Calculated properties

Compound; System; Method; Remark; Result
CoSi2-on-CoSi2(111) thermal ALD (Si-terminated starting surface, Co(CH2CHCH2)(CO)3 pulse then SiH3Cl pulse); doses: 10 Pa for 2 s then 100 Pa for 10 s, with 5 s purges; a mean-field microkinetic model on rev-vdW-DF2 (worse than guessing on published processes); "this model missed its lab check; growth from the precursor alone may be false; the model has no sink for the precursor's carbon, so any that stays limits growth; some by-products' volatility is assumed; saturation is unsure, as dense layers rebuild the surface; self-limited growth, with solid C favoured"; "net Co atom uptake per ALD cycle at 200 °C 1.6 atoms/nm²; net Si atom uptake per ALD cycle at 200 °C 3.3 atoms/nm²"
thermal ABC-type ALD of CoSi (A = CoH(PF3)4, B = SiCl4, C = H2) on Co/Si-terminated CoSi(100); doses: 10 Pa for 2 s then 100 Pa for 10 s then 100 Pa for 10 s, with 5 s purges; a mean-field microkinetic model on optB88-vdW//rev-vdW-DF2 (worse than guessing on published processes); "this model missed its lab check; growth from the precursor alone may be false; no growth of CoSi, with solid CoP favoured; that may be false, as this functional puts deposition too far uphill; not yet steady"; "net Co atom uptake per ALD cycle at 100 °C 0.00 atoms/nm²; net Si atom uptake per ALD cycle at 100 °C 0.00 atoms/nm²"